{"compound": "Y3ZnAl2", "space_group": "P4/mmm", "system": "(103) surface, ending in Y3ZnAl2 over Y3ZnAl2", "method": "r2SCAN", "surface energy [J m-2]": 1.2}
{"compound": "RbBF4(210) surface", "space_group": "Pnma, No. 62", "system": "F termination above F and RbBF2", "method": "r2SCAN", "surface energy [J m-2]": 0.1}
{"compound": "LiClO4·3H2O", "space_group": "P63mc", "system": "(10-10) surface, ending in half a plane of Li over 2 H", "method": "r2SCAN+rVV10", "surface energy [J m-2]": 0.4}
{"compound": "ZrTe3(101) surface", "space_group": "P21/m, No. 11", "system": "Te termination above Zr, Te, Te and Te", "method": "r2SCAN+rVV10", "surface energy [J m-2]": 0.4}
{"compound": "RbV3O8(010) surface", "space_group": "P21/m, No. 11", "system": "VO termination above O", "method": "r2SCAN", "surface energy [J m-2]": 0.4}
{"compound": "BaSnS3(011) surface", "space_group": "Pnma, No. 62", "system": "S termination above Sn", "method": "r2SCAN+rVV10", "surface energy [J m-2]": 0.6}
{"compound": "B6P(01-12) surface", "space_group": "R-3m, No. 166", "system": "B termination above 2 B", "method": "r2SCAN", "surface energy [J m-2]": 2.7}
{"compound": "ordered HgTe0.25S0.75(110) surface", "space_group": "Pmn21, No. 31", "system": "Te termination above Hg", "method": "r2SCAN+rVV10", "surface energy [J m-2]": 0.3}
{"compound": "BaGa4O7(10-11) surface", "space_group": "P63/m, No. 176", "system": "a half-occupied layer of O termination above Ba (out of BaO2), 2 O (out of BaO2), Ga, Ga, O, a half-occupied layer of O and Ga", "method": "r2SCAN", "surface energy [J m-2]": 1.3}
{"compound": "Ca2Hf7O16(11-23) surface", "space_group": "R-3, No. 148", "system": "5 O termination above 3 O", "method": "r2SCAN", "surface energy [J m-2]": 1.0}
{"compound": "PbTiO3(100) surface", "space_group": "P21/m, No. 11", "system": "Pb termination above O", "method": "r2SCAN", "surface energy [J m-2]": 0.4}
{"compound": "Cs3CoBr5(100) surface", "space_group": "I4/mcm, No. 140", "system": "Cs termination above 2 Br", "method": "r2SCAN+U+rVV10", "surface energy [J m-2]": 0.2}
{"compound": "BiScTeO6(0001) surface", "space_group": "P-31c, No. 163", "system": "a half-occupied layer of Bi termination above 3 O", "method": "r2SCAN", "surface energy [J m-2]": 0.7}
{"compound": "BiAlIrO6(0001) surface", "space_group": "P-31c, No. 163", "system": "a half-occupied layer of Bi termination above 3 O", "method": "r2SCAN", "surface energy [J m-2]": 0.7}
{"compound": "Ta2CN(100) surface", "space_group": "P4/mmm, No. 123", "system": "a half-occupied layer of TaC termination above TaN", "method": "r2SCAN", "surface energy [J m-2]": 1.9}
{"compound": "CaZrRuO6", "space_group": "P-31c", "system": "(10-12) surface, ending in O over O and O", "method": "r2SCAN", "surface energy [J m-2]": 0.7}
{"compound": "BaLa2CoS5(101) surface", "space_group": "I4/mcm, No. 140", "system": "a half-occupied layer of S termination above La", "method": "r2SCAN", "surface energy [J m-2]": 0.8}
{"compound": "Ba3Co(CN)3(0001) surface", "space_group": "P63/m, No. 176", "system": "Ba3Co(CN)3 termination above Ba3Co(CN)3", "method": "r2SCAN", "surface energy [J m-2]": 0.6}
{"compound": "KTe3O6F(0001) surface", "space_group": "R-3, No. 148", "system": "K termination above 3 O", "method": "r2SCAN", "surface energy [J m-2]": 0.2}
{"compound": "Ca2YW2O8(AsO4)", "space_group": "I41/a, No. 88", "system": "(001) facet, 2 O termination above Ca", "method": "r2SCAN", "surface energy [J m-2]": 0.5}
{"compound": "Nd2TeS2(0001) surface", "space_group": "P-3m1, No. 164", "system": "S termination above Nd", "method": "r2SCAN+rVV10", "surface energy [J m-2]": 0.6}
{"compound": "La5Ni6In11(010) surface", "space_group": "Cmmm, No. 65", "system": "3 In termination above In", "method": "r2SCAN", "surface energy [J m-2]": 0.9}
{"compound": "Sc2CoSi2", "space_group": "C2/m", "system": "(001) surface, ending in Sc over Si", "method": "r2SCAN", "surface energy [J m-2]": 1.5}
{"compound": "Zr3Al4C6", "space_group": "R-3m", "system": "(0001) surface, ending in Al over C", "method": "r2SCAN", "surface energy [J m-2]": 1.2}